{"formula": "isolated neutral He–Sn diatomic system", "case": "lowest electronic state found, head-on collision, by centre-of-mass energy", "xc": "scalar-relativistic r2SCAN", "remark": "not checked against measurements", "turning-point distance for a collision energy of 1 eV [Å]": 1.760, "turning-point distance for a collision energy of 3 eV [Å]": 1.478, "turning-point distance for a collision energy of 10 eV [Å]": 1.188, "turning-point distance for a collision energy of 30 eV [Å]": 0.938, "turning-point distance for a collision energy of 100 eV [Å]": 0.670, "turning-point distance for a collision energy of 300 eV [Å]": 0.456}
{"formula": "an isolated pair of neutral Be and Zn atoms", "case": "lowest electronic state found, head-on collision, by centre-of-mass energy", "xc": "scalar-relativistic LDA", "remark": "not checked against measurements", "turning-point distance for a collision energy of 1000 eV [Å]": 0.2982, "turning-point distance for a collision energy of 3000 eV [Å]": 0.1813}
{"formula": "isolated neutral Cu–Ge diatomic system", "case": "lowest electronic state found, head-on collision, by centre-of-mass energy", "xc": "scalar-relativistic MP2", "remark": "not checked against measurements", "turning-point distance for a collision energy of 1 eV [Å]": 1.687, "turning-point distance for a collision energy of 3 eV [Å]": 1.603, "turning-point distance for a collision energy of 10 eV [Å]": 1.436, "turning-point distance for a collision energy of 30 eV [Å]": 1.229, "turning-point distance for a collision energy of 100 eV [Å]": 0.994, "turning-point distance for a collision energy of 300 eV [Å]": 0.786}
{"formula": "an isolated pair of neutral Cr and Bi atoms", "case": "lowest electronic state found, head-on collision, by centre-of-mass energy", "xc": "scalar-relativistic CCSD(T)", "remark": "not checked against measurements; lacks spin-orbit coupling, which matters here", "turning-point distance for a collision energy of 1 eV [Å]": 2.051, "turning-point distance for a collision energy of 3 eV [Å]": 1.928, "turning-point distance for a collision energy of 10 eV [Å]": 1.715, "turning-point distance for a collision energy of 30 eV [Å]": 1.468}
{"formula": "isolated neutral Sc–Au diatomic system", "case": "lowest electronic state found, head-on collision, by centre-of-mass energy", "xc": "scalar-relativistic PBE0", "remark": "not checked against measurements", "turning-point distance for a collision energy of 1000 eV [Å]": 0.637, "turning-point distance for a collision energy of 3000 eV [Å]": 0.4521}
{"formula": "isolated neutral Si–Lu diatomic system", "case": "lowest electronic state found, head-on collision, by centre-of-mass energy", "xc": "scalar-relativistic LDA", "remark": "not checked against measurements", "turning-point distance for a collision energy of 1000 eV [Å]": 0.555, "turning-point distance for a collision energy of 3000 eV [Å]": 0.3869}
{"formula": "isolated neutral Cr–Ni diatomic system", "case": "lowest electronic state found, head-on collision, by centre-of-mass energy", "xc": "scalar-relativistic Hartree-Fock", "remark": "not checked against measurements", "turning-point distance for a collision energy of 3000 eV [Å]": 0.3598}
{"formula": "isolated neutral Al–Bi diatomic system", "case": "lowest electronic state found, head-on collision, by centre-of-mass energy", "xc": "scalar-relativistic ωB97M-V", "remark": "not checked against measurements; lacks spin-orbit coupling, which matters here", "turning-point distance for a collision energy of 1 eV [Å]": 1.991, "turning-point distance for a collision energy of 3 eV [Å]": 1.858, "turning-point distance for a collision energy of 10 eV [Å]": 1.629, "turning-point distance for a collision energy of 30 eV [Å]": 1.366, "turning-point distance for a collision energy of 100 eV [Å]": 1.072}
{"formula": "isolated neutral C–Tl diatomic system", "case": "lowest electronic state found, head-on collision, by centre-of-mass energy", "xc": "scalar-relativistic Hartree-Fock", "remark": "not checked against measurements; lacks spin-orbit coupling, which matters here", "turning-point distance for a collision energy of 1 eV [Å]": 1.751, "turning-point distance for a collision energy of 3 eV [Å]": 1.641, "turning-point distance for a collision energy of 10 eV [Å]": 1.424, "turning-point distance for a collision energy of 30 eV [Å]": 1.166, "turning-point distance for a collision energy of 100 eV [Å]": 0.892}
{"formula": "isolated neutral Fe–Ni diatomic system", "case": "lowest electronic state found, head-on collision, by centre-of-mass energy", "xc": "scalar-relativistic r2SCAN", "remark": "not checked against measurements", "turning-point distance for a collision energy of 1 eV [Å]": 1.583, "turning-point distance for a collision energy of 3 eV [Å]": 1.500, "turning-point distance for a collision energy of 10 eV [Å]": 1.341, "turning-point distance for a collision energy of 30 eV [Å]": 1.149, "turning-point distance for a collision energy of 100 eV [Å]": 0.920, "turning-point distance for a collision energy of 300 eV [Å]": 0.715}
{"formula": "an isolated pair of neutral Cs and Hg atoms", "case": "lowest electronic state found, head-on collision, by centre-of-mass energy", "xc": "scalar-relativistic CCSD(T)", "remark": "not checked against measurements", "turning-point distance for a collision energy of 1000 eV [Å]": 0.787, "turning-point distance for a collision energy of 3000 eV [Å]": 0.577}
{"formula": "an isolated pair of neutral H and O atoms", "case": "lowest electronic state found, head-on collision, by centre-of-mass energy", "xc": "scalar-relativistic LDA", "remark": "not checked against measurements", "turning-point distance for a collision energy of 1000 eV [Å]": 0.0765}
{"formula": "an isolated pair of neutral Ni and Os atoms", "case": "lowest electronic state found, head-on collision, by centre-of-mass energy", "xc": "scalar-relativistic MP2", "remark": "not checked against measurements; lacks spin-orbit coupling, which matters here", "turning-point distance for a collision energy of 30 eV [Å]": 1.289, "turning-point distance for a collision energy of 100 eV [Å]": 1.067}
{"formula": "isolated neutral Al–As diatomic system", "case": "lowest electronic state found, head-on collision, by centre-of-mass energy", "xc": "scalar-relativistic MP2", "remark": "not checked against measurements", "turning-point distance for a collision energy of 1000 eV [Å]": 0.4743, "turning-point distance for a collision energy of 3000 eV [Å]": 0.3141}
{"formula": "isolated neutral B–N diatomic system", "case": "lowest electronic state found, head-on collision, by centre-of-mass energy", "xc": "scalar-relativistic ωB97M-V", "remark": "not checked against measurements", "turning-point distance for a collision energy of 1 eV [Å]": 0.979, "turning-point distance for a collision energy of 3 eV [Å]": 0.942, "turning-point distance for a collision energy of 10 eV [Å]": 0.855, "turning-point distance for a collision energy of 30 eV [Å]": 0.724, "turning-point distance for a collision energy of 100 eV [Å]": 0.520, "turning-point distance for a collision energy of 300 eV [Å]": 0.331}
{"formula": "an isolated pair of neutral Pd and La atoms", "case": "lowest electronic state found, head-on collision, by centre-of-mass energy", "xc": "scalar-relativistic Hartree-Fock", "remark": "not checked against measurements", "turning-point distance for a collision energy of 1000 eV [Å]": 0.725, "turning-point distance for a collision energy of 3000 eV [Å]": 0.525}
{"formula": "isolated neutral Al–Si diatomic system", "case": "lowest electronic state found, head-on collision, by centre-of-mass energy", "xc": "scalar-relativistic Hartree-Fock", "remark": "not checked against measurements", "turning-point distance for a collision energy of 1000 eV [Å]": 0.3793, "turning-point distance for a collision energy of 3000 eV [Å]": 0.2324}
{"formula": "an isolated pair of neutral Ne and Ru atoms", "case": "lowest electronic state found, head-on collision, by centre-of-mass energy", "xc": "scalar-relativistic LDA", "remark": "not checked against measurements", "turning-point distance for a collision energy of 1 eV [Å]": 1.957, "turning-point distance for a collision energy of 3 eV [Å]": 1.678, "turning-point distance for a collision energy of 10 eV [Å]": 1.415, "turning-point distance for a collision energy of 30 eV [Å]": 1.175, "turning-point distance for a collision energy of 100 eV [Å]": 0.908, "turning-point distance for a collision energy of 300 eV [Å]": 0.680}
{"formula": "isolated neutral Ne–P diatomic system", "case": "lowest electronic state found, head-on collision, by centre-of-mass energy", "xc": "scalar-relativistic CCSD(T)", "remark": "not checked against measurements", "turning-point distance for a collision energy of 1000 eV [Å]": 0.3496, "turning-point distance for a collision energy of 3000 eV [Å]": 0.2146}
{"formula": "isolated neutral K–Sc diatomic system", "case": "lowest electronic state found, head-on collision, by centre-of-mass energy", "xc": "scalar-relativistic r2SCAN", "remark": "not checked against measurements", "turning-point distance for a collision energy of 1000 eV [Å]": 0.4766, "turning-point distance for a collision energy of 3000 eV [Å]": 0.3118}
{"formula": "an isolated pair of neutral Ru and Te atoms", "case": "lowest electronic state found, head-on collision, by centre-of-mass energy", "xc": "scalar-relativistic r2SCAN", "remark": "not checked against measurements", "turning-point distance for a collision energy of 1 eV [Å]": 1.918, "turning-point distance for a collision energy of 3 eV [Å]": 1.850, "turning-point distance for a collision energy of 10 eV [Å]": 1.695, "turning-point distance for a collision energy of 30 eV [Å]": 1.489, "turning-point distance for a collision energy of 100 eV [Å]": 1.223, "turning-point distance for a collision energy of 300 eV [Å]": 0.967}
{"formula": "an isolated pair of neutral Ca and I atoms", "case": "lowest electronic state found, head-on collision, by centre-of-mass energy", "xc": "scalar-relativistic ωB97M-V", "remark": "not checked against measurements", "turning-point distance for a collision energy of 1000 eV [Å]": 0.609, "turning-point distance for a collision energy of 3000 eV [Å]": 0.4169}
{"formula": "isolated neutral Ar–I diatomic system", "case": "lowest electronic state found, head-on collision, by centre-of-mass energy", "xc": "scalar-relativistic Hartree-Fock", "remark": "not checked against measurements", "turning-point distance for a collision energy of 1 eV [Å]": 2.641, "turning-point distance for a collision energy of 3 eV [Å]": 2.272, "turning-point distance for a collision energy of 10 eV [Å]": 1.868, "turning-point distance for a collision energy of 30 eV [Å]": 1.510, "turning-point distance for a collision energy of 100 eV [Å]": 1.171, "turning-point distance for a collision energy of 300 eV [Å]": 0.867}
{"formula": "an isolated pair of neutral C and Br atoms", "case": "lowest electronic state found, head-on collision, by centre-of-mass energy", "xc": "scalar-relativistic ωB97M-V", "remark": "not checked against measurements", "turning-point distance for a collision energy of 1000 eV [Å]": 0.3809, "turning-point distance for a collision energy of 3000 eV [Å]": 0.2337}
{"formula": "isolated neutral Sr–Tl diatomic system", "case": "lowest electronic state found, head-on collision, by centre-of-mass energy", "xc": "scalar-relativistic ωB97M-V", "remark": "not checked against measurements; lacks spin-orbit coupling, which matters here", "turning-point distance for a collision energy of 1 eV [Å]": 2.591, "turning-point distance for a collision energy of 3 eV [Å]": 2.273, "turning-point distance for a collision energy of 10 eV [Å]": 1.914, "turning-point distance for a collision energy of 30 eV [Å]": 1.583, "turning-point distance for a collision energy of 100 eV [Å]": 1.247}
{"formula": "isolated neutral Mn–In diatomic system", "case": "lowest electronic state found, head-on collision, by centre-of-mass energy", "xc": "scalar-relativistic CCSD(T)", "remark": "not checked against measurements; less sure, as one determinant describes the pair poorly", "turning-point distance for a collision energy of 30 eV [Å]": 1.409}
{"formula": "isolated neutral Hf–Pb diatomic system", "case": "lowest electronic state found, head-on collision, by centre-of-mass energy", "xc": "scalar-relativistic ωB97M-V", "remark": "not checked against measurements; lacks spin-orbit coupling, which matters here", "turning-point distance for a collision energy of 1 eV [Å]": 2.146, "turning-point distance for a collision energy of 3 eV [Å]": 2.034, "turning-point distance for a collision energy of 10 eV [Å]": 1.828, "turning-point distance for a collision energy of 30 eV [Å]": 1.584, "turning-point distance for a collision energy of 100 eV [Å]": 1.287}
{"formula": "isolated neutral La–Os diatomic system", "case": "lowest electronic state found, head-on collision, by centre-of-mass energy", "xc": "scalar-relativistic MP2", "remark": "not checked against measurements; lacks spin-orbit coupling, which matters here", "turning-point distance for a collision energy of 100 eV [Å]": 1.230, "turning-point distance for a collision energy of 300 eV [Å]": 1.010}
{"formula": "isolated neutral Na–Si diatomic system", "case": "lowest electronic state found, head-on collision, by centre-of-mass energy", "xc": "scalar-relativistic LDA", "remark": "not checked against measurements", "turning-point distance for a collision energy of 1 eV [Å]": 1.851, "turning-point distance for a collision energy of 3 eV [Å]": 1.682, "turning-point distance for a collision energy of 10 eV [Å]": 1.365, "turning-point distance for a collision energy of 30 eV [Å]": 1.051, "turning-point distance for a collision energy of 100 eV [Å]": 0.785, "turning-point distance for a collision energy of 300 eV [Å]": 0.578}
{"formula": "an isolated pair of neutral Mo and Ru atoms", "case": "lowest electronic state found, head-on collision, by centre-of-mass energy", "xc": "scalar-relativistic PBE0", "remark": "not checked against measurements", "turning-point distance for a collision energy of 1000 eV [Å]": 0.679, "turning-point distance for a collision energy of 3000 eV [Å]": 0.4811}
{"formula": "isolated neutral Mn–La diatomic system", "case": "lowest electronic state found, head-on collision, by centre-of-mass energy", "xc": "scalar-relativistic PBE0", "remark": "not checked against measurements", "turning-point distance for a collision energy of 1000 eV [Å]": 0.619, "turning-point distance for a collision energy of 3000 eV [Å]": 0.4453}
{"formula": "isolated neutral Ti–Tl diatomic system", "case": "lowest electronic state found, head-on collision, by centre-of-mass energy", "xc": "scalar-relativistic LDA", "remark": "not checked against measurements; lacks spin-orbit coupling, which matters here", "turning-point distance for a collision energy of 1 eV [Å]": 2.022, "turning-point distance for a collision energy of 3 eV [Å]": 1.906, "turning-point distance for a collision energy of 10 eV [Å]": 1.688, "turning-point distance for a collision energy of 30 eV [Å]": 1.431, "turning-point distance for a collision energy of 100 eV [Å]": 1.136}